{"formula": "Cd2Zn2SeTe3", "sg": "R3m", "case": "(11-20) surface, 6.7 Å film", "xc": "GGA-PBE", "ionization potential [eV]": 5.35}
{"formula": "Ge5HfN8", "sg": "I-4", "case": "Sb substituting for Ge (site 2 of 2), 1 in 10", "xc": "r²SCAN", "net spin moment of the cell [μB]": 0.925, "largest spin moment on one atom [μB]": 0.152}
{"formula": "Hf2CN", "sg": "P4/mmm", "xc": "PW91", "remark": "doubtful: it includes the strain energy of another functional's geometry", "energy of mixing from HfC and HfN in the Fm-3m structure [meV/atom]": -68.98}
{"formula": "(001) orthorhombic Mo2C surface", "case": "7.8 Å film", "xc": "GGA-PBE", "mean distance to the nearest neighbour [Å]": 2.071, "distance between the film's outermost nuclei [Å]": 6.378, "shortest distance between two atoms [Å]": 2.040}
{"formula": "AlGaP2", "sg": "P3m1", "case": "(11-20) surface, 3.9 Å film", "xc": "GGA-PBEsol", "electron affinity [eV]": 3.73}
{"formula": "Cd4P6ICl", "sg": "C2", "xc": "r2SCAN+rVV10", "remark": "doubtful: it includes the strain energy of another functional's geometry", "formation energy [eV/atom]": -0.42}
{"formula": "AgAlSSe", "sg": "Cc", "case": "substitutional Si impurity at the Al site, 25% Si", "xc": "GGA-PBE", "lattice constant a [Å]": 8.297, "lattice constant b [Å]": 8.404, "lattice constant c [Å]": 6.749, "mean distance from the doped site to its 4 nearest neighbours [Å]": 2.378, "change in volume per atom [%]": 1.064}
{"formula": "Pd", "sg": "I4/mmm", "case": "neutral B interstitial defect, under +1% of biaxial strain in the (001) plane, 27-atom cell, from the pure elements", "xc": "GGA-PBEsol", "formation energy [eV]": -1.08}
{"formula": "HfZrO4", "sg": "Pc", "xc": "HSE03", "calculated band gap [eV]": 5.33}
{"formula": "SiGeO4", "sg": "P21/c", "xc": "MACE-MPA-0+D3(BJ) (machine-learned potential)", "formation energy [eV/atom]": -2.13}
{"formula": "LiBiO3", "sg": "R-3", "case": "neutral Bi monovacancy, 40-atom cell", "xc": "AM05", "net spin moment of the cell [μB]": 5.002, "largest spin moment on one atom [μB]": 0.620}
{"formula": "TaNbP2", "sg": "Imm2", "case": "As substituting for P, 25% As", "xc": "GGA-PBE", "lattice constant a [Å]": 3.349, "lattice constant b [Å]": 6.753, "lattice constant c [Å]": 5.799, "mean distance from the doped site to its 6 nearest neighbours [Å]": 2.590, "change in volume per atom [%]": 2.574}
{"formula": "GaAlN2", "sg": "Pmc21", "case": "substitutional Ge impurity at the Ga site, 1 in 8", "xc": "GGA-PBE", "substitution energy [eV]": 2.62}
{"formula": "(11-20) AlHfN2F surface", "sg": "P-6m2", "case": "6.6 Å film", "xc": "PBE0@PBE", "ionization potential [eV]": 5.41}
{"formula": "alpha-ZrNBr", "case": "2D form, 1 layer", "xc": "MACE-MPA-0+D3(BJ) (machine-learned potential)", "cleavage energy [J/m2]": 0.21}
{"formula": "MnCr2S4", "sg": "I41/amd", "case": "substitutional Au impurity at the Mn site, 1 in 4", "xc": "DFT-LDA", "remark": "doubtful: the moment doesn't fit the electron count, so bands are partly filled on this k-mesh", "net spin moment of the cell [μB]": 8.778, "largest spin moment on one atom [μB]": 3.971}
{"formula": "LaBC", "sg": "I4mm", "case": "(100) surface, 6.0 Å film", "xc": "r2SCAN+SOC", "calculated band gap [eV]": 0.00}
{"formula": "(11-20) YAlO3 surface", "sg": "R-3c", "case": "7.9 Å film", "xc": "GGA-PBEsol", "electron affinity [eV]": 2.51}
{"formula": "CdI2-type HfS2", "case": "2D form, 2 layers", "xc": "r2SCAN+rVV10", "electron affinity [eV]": 5.14}
{"formula": "(11-20) MgCd2Te3 surface", "sg": "P3m1", "case": "4.6 Å film", "xc": "GGA-PBE", "electron affinity [eV]": 3.36}
{"formula": "Sn2GeSiO8", "sg": "C2/m", "case": "neutral Si-on-Sn antisite defect, 36-atom cell", "xc": "GGA-PBE", "mean outward shift of the defect site's first shell of neighbours [Å]": -0.197, "largest shift of a host atom [Å]": 0.237}
{"formula": "NbW3S5Te3", "sg": "Cm", "xc": "PBE+D3(BJ)", "formation energy [eV/atom]": -0.68}
{"formula": "Ba2SrZrTi2O9", "sg": "P-3m1", "xc": "GGA-PBEsol", "volume [Å³/atom]": 13.0}
{"formula": "NbWCN", "sg": "P3m1", "case": "substitutional Mo impurity at the W site, 1 in 9", "xc": "GGA-PBE", "substitution energy [eV]": -0.18}